{"compound": "amorphous InGaZnO4 with a low mass density of 5.53 g cm⁻³", "system": "In atom (neighbours O at 2.07, 2.07, 2.08 and 2.10 Å; nearest metal Zn at 3.09 Å; 2.3 Å from the defect) at an O vacancy holding one H (charge 0; as H on metal; the missing O was bonded to 3 In and 1 Ga; nearest metals In at 1.9 Å, Zn at 2.1 Å, In at 2.3 Å, Ga at 3.0 Å and Ga at 3.5 Å)", "method": "HSE06 on r2SCAN geometries", "remark": "a learned potential made the glass; this form is never the stable one in HSE06", "local s spin magnetization inside the PAW sphere [electrons]": 0.016, "p contribution to the atom's net spin in its projector augmented-wave (PAW) sphere [electrons]": 0.005, "on-site d spin population (PAW sphere) [electrons]": 0.002}
{"compound": "non-crystalline TiO2 with 4.1 surface OH groups per square nanometer", "system": "reaction O-H* + Mo(NtBu)2(NMe2)2 → O-Mo(NtBu)2(NMe2)* + HNMe2 (Mo(NtBu)2(NMe2)2 = bis(tert-butylimido)bis(dimethylamido)molybdenum), cell footprint 1.46 nm², gas pressure set to 10 Pa", "method": "transition-state theory on r2SCAN+rVV10", "remark": "this method missed its lab check on sticking probabilities; a lower path may exist; one patch of a glass that a learned potential made; with estimated vibrations", "E_a(from adsorbed state, 250 °C) in the Arrhenius rate law [eV]": 0.23, "log10 of the pre-exponential factor for the reaction from the adsorbed state in s⁻¹ at 250 °C": 13.9, "base-10 logarithm of the unimolecular rate constant from the adsorbed state in s⁻¹ at 250 °C": 11.7, "log k_b (base 10, backward reaction, s⁻¹) at 250 °C": 2.7, "log10 of the reactive uptake coefficient at 250 °C": 0.0}
{"compound": "cubic Pt", "space_group": "Fm-3m, No. 225", "system": "shear plane (111), shear direction [11-2], remaining stresses zero", "method": "DFT (r2SCAN)", "remark": "a lower, probably false magnetic state was set aside; run without spin, though a magnetic state lies lower at the highest stress", "elastic strain energy per atom at a shear strain of 1.4% [meV atom⁻¹]": 0.4, "elastic strain energy per atom at a shear strain of 2.4% [meV atom⁻¹]": 1.1, "elastic strain energy per atom at a shear strain of 3% [meV atom⁻¹]": 1.6, "elastic strain energy per atom at a shear strain of 3.5% [meV atom⁻¹]": 2.0, "elastic strain energy per atom at a shear strain of 4.4% [meV atom⁻¹]": 2.9, "elastic strain energy per atom at a shear strain of 5.2% [meV atom⁻¹]": 3.8}
{"compound": "the reaction HI* + O* → OH* + I* on Rh(111)", "method": "r2SCAN+rVV10//rev-vdW-DF2", "remark": "not checked against measurements; the slab's lower magnetic state isn't used", "ΔE_r (each adsorbed species calculated separately) [eV]": -1.98}
{"compound": "InP", "system": "H_{i} defect, charge -1, atom: In with 1 H at 2.06 Å and 4 P at 2.56 to 2.74 Å, 2.1 Å from the defect", "method": "HSE06 ΔSCF on r2SCAN geometries", "remark": "such values missed their lab check, which had only other elements; one k-point can split like atoms by about 0.3 eV", "In 3d binding energy shift with respect to the pristine bulk [eV]": -0.61}
{"compound": "the reaction SiH3Cl* → SiH3* + Cl* on Si-terminated CoSi2(111)", "method": "harmonic transition-state theory on RPBE//rev-vdW-DF2", "300 °C reverse rate constant per site at unit coverages, log10(k/s⁻¹)": 0.4, "log10 of the reaction probability per incident gas molecule at 300 °C": -13.2}
{"compound": "cubic AlRu", "space_group": "Pm-3m, No. 221", "system": "under [111] uniaxial tensile stress", "method": "DFT (r2SCAN)", "remark": "run without spin, though a magnetic state lies lower at the highest stress; past the first instability in r2SCAN", "minimum eigenvalue of the acoustic tensor at 15% tensile strain [GPa]": 24.8}
{"compound": "the aqueous cleavage of the Sn-O bond of Sn(OH)3-OIn(OH)2(H2O) (a cluster model of an oxide of In, Ga, Zn or Sn, such as IGZO or ITO) by HF with H3O⁺", "system": "3 further explicit waters, etchant at 1 mol/L, its parts already together, a path on which the metal first binds the new group", "method": "ωB97M-V/C-PCM//B3LYP-D4", "remark": "this method missed its lab check; the metal has fewer neighbors than in many solids, so may react far more easily than its film; the metal may hold too few waters; ωB97M-V's barriers on metals are below measured ones; forms with a further bridge, which can be much lower, were left out", "ΔG‡(25 °C, largest rise from reactants or any earlier minimum) [kJ mol⁻¹]": 47.0, "log₁₀(k_TST/s⁻¹) per bond (25 °C, [preassociated etchant] = 1 M)": 4.6}
{"compound": "amorphous In-Ga-Zn oxide (In:Ga:Zn = 1:3:2)", "system": "O atom (bonded to 3 Ga at 1.82 to 2.03 Å), defect-free, quenched sample 7", "method": "HSE06 on r2SCAN geometries", "remark": "such values missed their lab check; a learned potential made the glass", "¹⁷O quadrupole coupling constant (C_Q) [MHz]": 5.70}
{"compound": "cubic In2O3", "system": "Sc_{In} defect, substitutional on Wyckoff letter d (multiplicity 24), surrounded by 6 oxygen atoms averaging 2.19 Å away", "method": "DFT (r2SCAN)", "remark": "this charge state isn't settled", "nearest-neighbour Sc–O distance, charge state +2 [Å]": 2.08, "Sc displacement from the ideal lattice site, charge state +2 [Å]": 0.21}
{"compound": "a-In–Ga–Zn–O with cation ratio In:Ga:Zn = 1:4:1", "system": "In atom (neighbours O at 2.00, 2.06, 2.07, 2.19 and 2.64 Å; nearest metal Ga at 3.27 Å; 4.62 Å from the defect) at an O vacancy holding two H (charge +1; as H2; the missing O was bonded to 1 In and 2 Ga; nearest metals Ga at 2.1 Å, In at 2.5 Å, Ga at 2.6 Å, Ga at 2.9 Å and Ga at 3.4 Å)", "method": "LAK on r2SCAN geometries", "remark": "a learned potential made the glass; this form is never the stable one in HSE06", "local s spin magnetization inside the PAW sphere [electrons]": 0.003, "p contribution to the atom's net spin in its projector augmented-wave (PAW) sphere [electrons]": 0.001, "on-site d spin population (PAW sphere) [electrons]": 0.000}
{"compound": "Ge(111) with a monolayer of H (one on each outermost Ge atom)", "system": "etch step (*Ge)3GeH + HF(g) → (*Ge)2GeHF + *GeH (HF breaking the Ge-Ge back bond), simulation box with 1.25 nm² in-plane area", "method": "transition-state theory on HSE06-D3(BJ)//r2SCAN+rVV10", "remark": "r2SCAN+rVV10 missed its lab check on barriers", "log10 of the reaction rate per free site in s⁻¹ from the gas phase at 1 Torr and 25 °C": -28.9, "log10 of the reaction rate per free site in s⁻¹ from the gas phase at 1 Torr and 250 °C": -15.1, "log10 of the reaction rate per free site in s⁻¹ from the gas phase at 1 Torr and 600 °C": -7.7, "log₁₀ of the surface reaction rate constant k (s⁻¹) from the adsorbed state at 25 °C": -22.3}